Relaxed structures from a DFT study of the Ga vacancy at the Ga core of the 30° Shockley partial in GaP (F-43m)

They can include metastable forms and reference structures, such as a clean host or a free molecule. Learned potentials proposed many of the starting structures, and made any amorphous part.

The defect in the dipole's cell (Ga287P288, charge -2, net moment 1 μB), relaxed in r2SCAN:
575
Lattice="20.6184 -18.908 0.9328 19.5518 18.908 -0.8187 0 0 15.4207" pbc="T T T"
P 12.012 9.045 -0.342
Ga 27.63 9.823 -0.271
P 16.535 5.896 -0.172
Ga 25.452 6.67 -0.184
P 18.74 9.034 -0.156
P 25.415 9.028 -0.197
Ga 14.256 9.829 -0.225
P 14.278 12.193 -0.205
P 21.082 2.742 -0.054
Ga 16.601 3.538 -0.107
Ga 23.302 3.526 -0.072
P 23.231 5.886 -0.134
Ga 18.767 6.675 -0.139
Ga 20.969 9.816 -0.149
P 20.968 12.176 -0.121
Ga 16.518 12.977 -0.131
Ga 23.191 12.96 -0.145
P 16.573 15.336 -0.053
P 23.209 15.319 -0.075
Ga 14.63 0.392 0.047
Ga 18.814 16.133 -0.024
P 12.472 -0.446 0.114
P 25.795 -0.373 0.098
Ga 21.208 0.383 0.065
Ga 28.089 0.417 0.149
Ga 12.496 -2.813 0.267
Ga 25.857 -2.73 0.263
P 28.171 -6.666 0.396
Ga 10.321 -6.063 0.446
P 10.348 -3.748 0.45
P 30.44 -3.426 0.422
Ga 30.403 -5.8 0.49
P 8.073 -6.743 0.572
Ga 5.865 -2.792 0.692
Ga 32.73 -2.597 0.777
P 5.9 -0.415 0.845
Ga 3.749 0.42 0.931
P 32.684 -0.273 1.036
P 39.604 -0.407 1.059
Ga 37.394 0.387 1.106
P 4.054 2.771 1.153
Ga 6.329 3.536 1.227
P 6.383 5.901 1.322
Ga 33.077 3.602 1.404
P 33.206 5.956 1.461
Ga 8.638 6.663 1.498
P 9.215 -0.606 1.616
P 31 2.626 1.595
P 10.987 2.695 1.618
Ga 28.779 6.713 1.616
P 28.75 9.064 1.636
Ga 10.892 9.866 1.56
Ga 13.216 3.527 1.732
P 13.163 5.891 1.659
P 26.569 5.9 1.734
Ga 15.401 6.679 1.74
P 15.385 9.041 1.715
Ga 24.306 9.812 1.739
P 17.733 2.748 1.844
Ga 26.631 3.535 1.786
P 19.89 5.889 1.797
Ga 22.115 6.67 1.791
P 22.083 9.03 1.775
Ga 17.621 9.823 1.768
P 17.633 12.184 1.795
P 24.298 12.17 1.765
Ga 19.865 12.97 1.817
P 24.418 2.742 1.859
Ga 19.956 3.53 1.858
P 19.911 15.33 1.891
Ga 22.138 16.13 1.88
P 15.676 -0.401 2.018
P 22.35 -0.401 1.995
Ga 11.314 0.367 1.968
Ga 17.881 0.391 1.989
Ga 24.576 0.38 1.968
P 18.001 -16.147 2.104
Ga 20.22 -15.347 2.08
P 20.243 -3.541 2.114
Ga 15.786 -2.761 2.127
Ga 22.47 -2.758 2.121
P 29.279 -0.256 2.111
P 20.292 -12.984 2.158
Ga 15.859 -12.181 2.208
Ga 22.522 -12.197 2.174
P 15.872 -9.822 2.238
P 22.55 -9.833 2.203
Ga 18.09 -9.041 2.199
P 18.072 -6.682 2.186
P 24.785 -6.684 2.227
Ga 20.295 -5.899 2.174
P 13.584 -3.568 2.207
P 27.008 -3.52 2.216
Ga 24.786 -9.047 2.25
Ga 13.619 -5.926 2.253
Ga 27.024 -5.878 2.296
Ga 9.198 -2.897 2.304
Ga 29.226 -2.586 2.263
P 29.277 -9.864 2.393
Ga 11.426 -9.087 2.361
P 11.416 -6.742 2.385
P 31.525 -6.664 2.445
Ga 6.964 -5.959 2.514
Ga 33.771 -5.89 2.638
P 6.977 -3.608 2.566
P 33.814 -3.529 2.701
Ga 7.211 0.379 2.655
Ga 36.068 -2.756 2.808
P 2.705 -0.408 2.854
Ga 0.511 0.401 2.902
Ga 33.962 0.409 2.894
P 36.205 -0.39 2.99
P 7.504 2.705 3.14
P 34.226 2.77 3.275
Ga 29.914 3.606 3.393
Ga 32.092 6.712 3.402
Ga 9.788 3.448 3.477
P 9.774 5.838 3.454
P 29.872 5.958 3.535
P 12.014 9.045 3.513
Ga 12.014 6.666 3.561
Ga 14.255 9.836 3.629
Ga 27.638 9.834 3.576
P 14.271 12.204 3.645
P 14.362 2.743 3.7
P 27.727 2.758 3.717
P 16.533 5.892 3.683
P 23.234 5.889 3.718
Ga 18.766 6.673 3.717
Ga 25.454 6.68 3.662
P 18.743 9.034 3.698
P 25.42 9.039 3.657
Ga 20.973 9.819 3.706
P 20.981 12.181 3.732
Ga 16.514 12.981 3.72
Ga 23.207 12.971 3.709
Ga 27.839 0.375 3.786
P 21.08 2.744 3.798
Ga 16.594 3.531 3.751
Ga 23.297 3.528 3.773
P 16.565 15.343 3.795
P 23.255 15.334 3.773
Ga 18.805 16.134 3.829
P 19.01 -0.4 3.92
P 25.634 -0.405 3.946
Ga 14.508 0.389 3.911
Ga 21.22 0.385 3.905
P 21.325 -16.14 4
Ga 16.882 -15.352 4.039
Ga 23.566 -15.344 4.02
Ga 19.117 -2.759 4.03
P 12.291 -0.42 3.976
P 16.956 -12.985 4.12
P 23.637 -12.982 4.103
Ga 19.176 -12.197 4.093
P 19.198 -9.833 4.124
Ga 21.425 -9.049 4.126
P 21.413 -6.688 4.111
Ga 16.952 -5.905 4.114
Ga 23.646 -5.907 4.138
P 16.903 -3.547 4.057
P 23.597 -3.548 4.073
Ga 12.447 -2.777 4.119
Ga 25.832 -2.756 4.097
Ga 25.882 -12.205 4.173
P 25.913 -9.837 4.19
Ga 14.755 -9.053 4.176
P 14.738 -6.697 4.172
P 12.543 -9.85 4.265
Ga 28.157 -9.049 4.296
P 28.166 -6.674 4.25
Ga 10.277 -5.919 4.298
Ga 30.407 -5.843 4.343
P 10.242 -3.548 4.298
P 30.417 -3.466 4.253
P 8.069 -6.721 4.426
Ga 5.934 -2.783 4.542
Ga 32.682 -2.75 4.631
P 6.144 -0.416 4.638
Ga 3.916 0.393 4.739
P 32.935 -0.386 4.925
P 39.538 -0.403 4.909
Ga 37.321 0.4 4.938
P 4.086 2.757 4.996
Ga 6.352 3.518 5.069
Ga 33.192 3.596 5.237
P 6.394 5.891 5.165
Ga 30.915 0.623 5.29
P 33.197 5.948 5.318
Ga 8.645 6.656 5.35
P 30.956 2.91 5.414
Ga 10.894 9.857 5.418
P 10.962 2.69 5.483
P 13.158 5.883 5.517
Ga 28.765 6.719 5.47
P 28.746 9.069 5.49
Ga 13.2 3.513 5.595
Ga 26.61 3.545 5.622
P 26.558 5.906 5.589
Ga 15.397 6.674 5.594
Ga 22.116 6.668 5.644
P 15.385 9.039 5.566
P 22.083 9.028 5.63
Ga 17.622 9.822 5.62
Ga 24.305 9.811 5.595
P 17.638 12.184 5.642
P 24.296 12.167 5.625
P 17.732 2.747 5.699
P 24.402 2.746 5.714
Ga 19.956 3.528 5.714
P 19.89 5.887 5.652
Ga 19.87 12.972 5.665
P 19.924 15.334 5.732
Ga 22.155 16.136 5.719
P 15.668 -0.401 5.837
P 28.941 -0.401 5.833
Ga 17.874 0.389 5.823
Ga 24.51 0.387 5.841
Ga 20.212 -15.348 5.934
P 22.306 -0.407 5.863
Ga 11.156 0.357 5.906
P 17.983 -16.143 5.954
P 20.286 -12.985 6.012
Ga 22.518 -12.196 6.03
P 18.064 -6.687 6.046
Ga 20.287 -5.905 6.032
P 13.568 -3.559 6.042
P 20.232 -3.546 5.974
Ga 15.772 -2.76 5.971
Ga 22.457 -2.764 5.979
Ga 15.86 -12.187 6.062
P 15.864 -9.828 6.098
P 22.547 -9.834 6.058
Ga 24.785 -9.053 6.107
Ga 18.084 -9.046 6.056
P 24.781 -6.689 6.082
Ga 13.612 -5.917 6.098
P 26.987 -3.533 6.072
Ga 29.239 -2.741 6.131
P 29.28 -9.87 6.247
Ga 11.419 -9.073 6.191
P 11.404 -6.725 6.194
Ga 27.021 -5.897 6.154
P 31.527 -6.673 6.308
Ga 9.172 -2.851 6.314
Ga 6.959 -5.957 6.379
Ga 33.774 -5.9 6.502
P 6.965 -3.614 6.452
P 33.81 -3.531 6.582
P 2.752 -0.4 6.646
Ga 36.074 -2.767 6.665
Ga 0.542 0.399 6.703
Ga 7.138 0.386 6.666
P 9.216 -0.582 6.771
P 36.214 -0.398 6.868
Ga 34.001 0.43 6.961
P 7.47 2.727 7.016
P 34.22 2.787 7.167
Ga 9.764 3.446 7.339
P 9.77 5.838 7.314
Ga 32.09 6.723 7.269
Ga 29.868 3.61 7.406
P 29.868 5.96 7.387
Ga 12.01 6.663 7.417
P 12.016 9.042 7.37
Ga 27.628 9.832 7.431
P 16.536 5.894 7.538
Ga 25.447 6.674 7.525
P 25.415 9.032 7.515
Ga 14.259 9.828 7.481
P 14.282 12.195 7.498
P 14.37 2.738 7.556
P 27.694 2.771 7.568
Ga 16.594 3.534 7.606
Ga 23.294 3.527 7.638
P 23.228 5.887 7.577
Ga 18.768 6.674 7.572
P 18.742 9.034 7.552
Ga 20.971 9.817 7.561
P 20.974 12.179 7.587
Ga 16.525 12.974 7.572
Ga 23.198 12.968 7.564
P 16.584 15.335 7.643
P 23.23 15.328 7.631
Ga 27.823 0.422 7.732
P 21.075 2.741 7.658
Ga 18.827 16.133 7.676
P 21.335 -16.142 7.842
P 12.409 -0.421 7.813
P 18.972 -0.4 7.783
P 25.631 -0.404 7.778
Ga 14.58 0.382 7.767
Ga 21.187 0.382 7.775
Ga 23.578 -15.351 7.861
Ga 16.894 -15.349 7.903
P 23.642 -12.988 7.95
Ga 19.178 -12.199 7.949
P 16.883 -3.542 7.913
P 23.593 -3.549 7.926
Ga 19.101 -2.758 7.887
P 16.954 -12.985 7.978
Ga 25.889 -12.217 8.02
P 19.198 -9.836 7.979
P 25.915 -9.846 8.043
Ga 21.426 -9.051 7.982
Ga 14.745 -9.047 8.033
P 14.721 -6.688 8.027
P 21.413 -6.69 7.966
Ga 16.939 -5.902 7.97
Ga 23.645 -5.909 7.994
Ga 12.458 -2.782 7.976
Ga 25.826 -2.758 7.965
P 12.526 -9.828 8.116
P 28.166 -6.679 8.109
P 30.424 -3.467 8.134
Ga 28.159 -9.057 8.151
Ga 10.313 -6.014 8.161
Ga 30.408 -5.852 8.206
P 10.309 -3.701 8.167
P 8.073 -6.733 8.282
Ga 5.891 -2.766 8.403
Ga 32.695 -2.702 8.519
P 5.97 -0.397 8.561
Ga 3.804 0.405 8.622
P 39.614 -0.405 8.741
Ga 37.405 0.397 8.783
P 32.843 -0.349 8.88
P 4.062 2.765 8.859
Ga 6.334 3.529 8.933
P 6.386 5.897 9.03
Ga 33.158 3.601 9.139
P 33.198 5.95 9.178
Ga 8.641 6.656 9.207
P 10.976 2.689 9.335
P 30.947 2.884 9.324
Ga 28.761 6.731 9.332
P 28.744 9.077 9.342
Ga 10.895 9.856 9.274
Ga 13.202 3.52 9.443
P 13.161 5.887 9.371
P 26.561 5.901 9.448
Ga 15.398 6.675 9.448
P 15.385 9.038 9.422
Ga 26.619 3.539 9.524
P 19.888 5.887 9.51
Ga 22.114 6.668 9.505
P 22.081 9.028 9.487
Ga 17.622 9.821 9.476
Ga 24.304 9.811 9.452
P 17.636 12.183 9.502
P 24.294 12.167 9.477
Ga 19.868 12.972 9.523
P 9.146 -0.59 9.572
P 17.728 2.746 9.558
P 24.409 2.744 9.575
Ga 19.954 3.527 9.575
P 19.919 15.333 9.596
Ga 22.149 16.133 9.583
P 15.65 -0.399 9.739
P 22.324 -0.406 9.712
P 28.881 -0.394 9.666
Ga 11.239 0.351 9.707
Ga 17.863 0.389 9.71
Ga 24.534 0.385 9.704
P 18.001 -16.144 9.807
Ga 20.227 -15.35 9.783
P 20.235 -3.545 9.823
Ga 15.768 -2.757 9.841
Ga 22.46 -2.764 9.836
P 20.292 -12.987 9.865
Ga 15.861 -12.185 9.922
Ga 22.525 -12.202 9.881
P 15.866 -9.827 9.947
P 22.548 -9.838 9.912
Ga 18.086 -9.045 9.909
P 18.066 -6.686 9.894
P 24.778 -6.693 9.937
Ga 20.289 -5.904 9.885
P 13.561 -3.553 9.916
P 26.973 -3.541 9.93
Ga 24.785 -9.056 9.959
Ga 13.607 -5.911 9.965
Ga 27.015 -5.902 10.012
Ga 29.206 -2.717 9.986
Ga 30.941 0.628 9.981
P 29.28 -9.87 10.106
Ga 11.421 -9.072 10.075
P 11.403 -6.723 10.1
Ga 9.176 -2.848 10.066
P 31.533 -6.673 10.165
Ga 6.958 -5.956 10.225
P 6.969 -3.612 10.287
Ga 33.786 -5.91 10.352
P 33.838 -3.55 10.425
Ga 36.102 -2.777 10.516
P 2.735 -0.405 10.55
Ga 7.233 0.376 10.473
Ga 0.536 0.401 10.594
P 36.334 -0.418 10.701
Ga 34.14 0.364 10.783
P 7.481 2.72 10.868
P 34.247 2.751 11.015
Ga 32.101 6.716 11.134
Ga 9.764 3.44 11.183
P 9.772 5.834 11.171
P 12.014 9.041 11.228
Ga 29.9 3.69 11.286
P 29.862 6.016 11.255
Ga 12.009 6.661 11.273
Ga 14.257 9.826 11.338
Ga 27.636 9.834 11.292
P 14.352 2.737 11.412
P 27.739 2.755 11.44
P 16.529 5.889 11.394
P 23.236 5.886 11.433
Ga 18.762 6.672 11.429
Ga 25.455 6.676 11.387
P 18.74 9.033 11.409
P 25.42 9.035 11.37
Ga 20.97 9.818 11.417
P 14.278 12.191 11.359
P 20.976 12.181 11.444
Ga 16.519 12.971 11.432
Ga 23.202 12.97 11.419
P 21.086 2.742 11.514
Ga 16.587 3.527 11.464
Ga 23.305 3.525 11.503
P 16.578 15.33 11.511
P 23.244 15.334 11.49
Ga 18.814 16.131 11.536
P 19.018 -0.4 11.634
Ga 14.484 0.383 11.646
Ga 21.232 0.385 11.638
Ga 27.829 0.374 11.634
P 21.329 -16.139 11.705
Ga 23.57 -15.346 11.722
Ga 19.117 -2.758 11.743
P 12.254 -0.417 11.734
P 25.628 -0.405 11.662
Ga 16.9 -15.352 11.757
P 16.961 -12.985 11.832
P 23.64 -12.983 11.811
Ga 19.182 -12.198 11.802
P 19.2 -9.834 11.833
Ga 21.427 -9.049 11.836
P 21.414 -6.688 11.82
Ga 16.953 -5.904 11.824
P 16.903 -3.547 11.763
P 23.596 -3.548 11.784
Ga 12.437 -2.77 11.842
Ga 25.829 -2.757 11.833
Ga 25.885 -12.203 11.879
P 25.916 -9.834 11.901
Ga 14.758 -9.05 11.888
P 14.739 -6.694 11.876
Ga 23.646 -5.907 11.851
P 12.548 -9.847 11.97
Ga 28.16 -9.046 12.007
P 28.173 -6.668 11.963
Ga 10.271 -5.914 12.03
P 10.231 -3.542 12.048
P 30.442 -3.444 11.972
P 8.065 -6.723 12.138
Ga 30.415 -5.829 12.056
Ga 5.923 -2.79 12.255
Ga 32.74 -2.729 12.363
P 6.109 -0.421 12.402
Ga 3.891 0.397 12.478
Ga 31.038 0.622 12.477
P 39.591 -0.408 12.612
P 33.1 -0.417 12.737
Ga 37.395 0.399 12.671
P 4.075 2.762 12.712
Ga 6.337 3.537 12.779
P 6.388 5.904 12.881
Ga 33.197 3.587 12.99
P 33.213 5.945 13.036
Ga 8.641 6.662 13.058
Ga 10.891 9.869 13.128
P 10.938 2.668 13.207
P 30.996 2.874 13.163
P 13.149 5.872 13.229
Ga 28.766 6.729 13.215
P 28.746 9.075 13.206
Ga 13.189 3.5 13.305
P 26.567 5.895 13.306
Ga 15.391 6.667 13.305
P 15.38 9.033 13.28
P 22.08 9.027 13.341
Ga 17.618 9.818 13.333
Ga 24.303 9.808 13.307
P 24.29 12.163 13.336
P 17.735 2.747 13.408
P 24.426 2.742 13.436
Ga 19.958 3.529 13.426
Ga 26.643 3.527 13.377
P 19.89 5.888 13.363
Ga 22.116 6.668 13.358
P 17.633 12.18 13.36
Ga 19.864 12.97 13.378
Ga 22.139 16.135 13.434
P 15.689 -0.406 13.543
P 29.108 -0.326 13.531
Ga 17.89 0.39 13.534
P 19.912 15.331 13.451
Ga 20.218 -15.344 13.643
P 22.353 -0.399 13.589
Ga 24.579 0.383 13.606
P 17.996 -16.139 13.671
P 20.292 -12.981 13.723
Ga 22.523 -12.191 13.738
Ga 20.295 -5.9 13.743
P 13.583 -3.569 13.745
P 20.242 -3.541 13.683
Ga 15.785 -2.764 13.682
Ga 22.469 -2.758 13.697
Ga 11.173 0.352 13.724
Ga 15.867 -12.183 13.778
P 15.872 -9.824 13.806
P 22.552 -9.828 13.767
Ga 18.091 -9.043 13.766
Ga 24.789 -9.043 13.817
P 18.072 -6.683 13.753
P 24.79 -6.679 13.792
Ga 13.621 -5.926 13.808
P 27.011 -3.511 13.783
Ga 29.262 -2.669 13.845
Ga 11.425 -9.085 13.903
P 11.416 -6.742 13.901
Ga 27.03 -5.875 13.865
P 29.279 -9.864 13.96
P 31.526 -6.66 14.022
Ga 6.955 -5.973 14.09
Ga 9.162 -2.894 14.078
Ga 33.78 -5.904 14.214
P 6.95 -3.627 14.169
P 33.829 -3.554 14.3
Ga 36.084 -2.766 14.378
P 2.726 -0.401 14.375
Ga 0.527 0.402 14.436
Ga 7.066 0.4 14.414
P 36.307 -0.409 14.58
P 7.455 2.734 14.727
P 9.151 -0.6 14.764
Ga 34.093 0.368 14.755
P 34.245 2.764 14.898
P 9.764 5.844 15.026
Ga 32.094 6.726 14.983
Ga 9.755 3.458 15.053
P 29.887 5.943 15.099
Ga 12.007 6.666 15.127
Ga 29.969 3.577 15.201
P 14.376 2.739 15.264
P 27.762 2.764 15.298
P 18.992 -0.398 15.49
P 21.329 -16.139 15.559
Ga 16.887 -15.348 15.622
Ga 23.569 -15.344 15.574
P 16.897 -3.544 15.621
P 23.618 -3.532 15.637
Ga 19.113 -2.756 15.597
P 16.965 -12.981 15.69
P 23.639 -12.981 15.663
Ga 19.182 -12.193 15.66
Ga 25.885 -12.206 15.734
P 19.206 -9.829 15.689
Ga 14.753 -9.049 15.743
Ga 21.432 -9.043 15.692
P 14.733 -6.692 15.734
P 21.424 -6.681 15.676
Ga 16.95 -5.903 15.68
Ga 23.657 -5.893 15.705
P 12.536 -9.829 15.824
P 25.916 -9.836 15.756
Ga 28.158 -9.042 15.861
